[r2SCAN] cubic GaSb (gallium(III) antimonide) (space group F-43m, no. 216), in tension along [110], other stresses relaxed: shortest interatomic distance d(Ga–Sb) at the highest stress for pairs that were neighbours before straining = 2.65 angstrom, maximum Ga–Sb bond length at peak stress (bonds as defined in the unstrained crystal) = 2.90 angstrom